Computed values

harmonic transition-state theory on RPBE//rev-vdW-DF2 predicts that the loss of one H atom from adsorbed CH₂NH to the Co(0001) surface, leaving CHNH* and H* has a lg(k_fwd/s⁻¹) at 200 °C of 10.9, a lg(k_fwd/s⁻¹) at 300 °C of 11.3, a lg(k_fwd/s⁻¹) at 400 °C of 11.6, a lg(k_rev/s⁻¹) at 300 °C, site-normalised, unit coverages of 8.6 and a base-10 logarithm of the reactive sticking coefficient at 300 °C of -1.6. harmonic transition-state theory on rev-vdW-DF2 predicts that the reaction CH2CHCHC* → CHCHCHC* + H* on Ru(0001) (remark: this method missed its lab check on barriers) has a lg(k_fwd/s⁻¹) at 200 °C of 11.1, a lg(k_fwd/s⁻¹) at 300 °C of 11.3, a lg(k_fwd/s⁻¹) at 400 °C of 11.5 and a lg(k_rev/s⁻¹) at 300 °C, site-normalised, unit coverages of 6.2. harmonic transition-state theory on r²SCAN+rVV10//rev-vdW-DF2 gives CH₃C(CH₂)NCCH₃* → CH₃C(CH)NCCH₃* + H* on the Si-terminated CoSi₂(111) surface (remark: the same calculation in rev-vdW-DF2 missed its lab check on barriers) a lg(k_fwd/s⁻¹) at 200 °C of 9.8, a lg(k_fwd/s⁻¹) at 300 °C of 10.0, a lg(k_fwd/s⁻¹) at 400 °C of 10.2 and a lg(k_rev/s⁻¹) at 300 °C, site-normalised, unit coverages of 7.9. harmonic transition-state theory on r²SCAN+rVV10//rev-vdW-DF2 gives the reaction MoOBr4* → MoOBr3* + Br* on Mo(321) (remark: the same calculation in rev-vdW-DF2 missed its lab check on barriers) a lg(k_fwd/s⁻¹) at 200 °C of 11.9, a lg(k_fwd/s⁻¹) at 300 °C of 12.0, a lg(k_fwd/s⁻¹) at 400 °C of 12.0, a lg(k_rev/s⁻¹) at 300 °C, site-normalised, unit coverages of -11.0 and a base-10 logarithm of the reactive sticking coefficient at 300 °C of 0.0. harmonic transition-state theory on r²SCAN+rVV10//rev-vdW-DF2 predicts that the surface reaction cyclo[CH(SiH₃)CHCHCHCH](ads) → Cp(ads) + SiH₃(ads) on Si-terminated hexagonal MoSi₂(101̄1) (remark: the same calculation in rev-vdW-DF2 missed its lab check on barriers; the surface itself rearranges) has a lg(k_fwd/s⁻¹) at 200 °C of -3.6, a lg(k_fwd/s⁻¹) at 300 °C of -0.8, a lg(k_fwd/s⁻¹) at 400 °C of 1.2, a lg(k_rev/s⁻¹) at 300 °C, site-normalised, unit coverages of -4.2 and a base-10 logarithm of the reactive sticking coefficient at 300 °C of -7.2. harmonic transition-state theory on RPBE//rev-vdW-DF2 predicts that the elementary step CH₂CHCHC* → CHCHCHC* + H* over the silicon-terminated (021) facet of C49-phase TiSi₂ (axis convention a < c < b) has a lg(k_fwd/s⁻¹) at 200 °C of 4.1, a lg(k_fwd/s⁻¹) at 300 °C of 5.7, a lg(k_fwd/s⁻¹) at 400 °C of 6.8 and a lg(k_rev/s⁻¹) at 300 °C, site-normalised, unit coverages of 6.8. harmonic transition-state theory on r²SCAN+rVV10//rev-vdW-DF2 gives H scission step AlH₂(N(CH₃)₂)* → AlH(N(CH₃)₂)* + H* on the Al termination of RuAl(100) (remark: the same calculation in rev-vdW-DF2 missed its lab check on barriers) a lg(k_fwd/s⁻¹) at 200 °C of 1.6, a lg(k_fwd/s⁻¹) at 300 °C of 3.6, a lg(k_fwd/s⁻¹) at 400 °C of 5.0, a lg(k_rev/s⁻¹) at 300 °C, site-normalised, unit coverages of 10.4 and a base-10 logarithm of the reactive sticking coefficient at 300 °C of 0.0. harmonic transition-state theory on rev-vdW-DF2 gives the elementary step AlH₂Cl* + * → AlH₂* + Cl* on θ-CuAl₂(001) with Al termination (remark: this method missed its lab check on barriers) a lg(k_fwd/s⁻¹) at 200 °C of 10.2, a lg(k_fwd/s⁻¹) at 300 °C of 10.7, a lg(k_fwd/s⁻¹) at 400 °C of 11.0, a lg(k_rev/s⁻¹) at 300 °C, site-normalised, unit coverages of 10.4 and a base-10 logarithm of the reactive sticking coefficient at 300 °C of 0.0.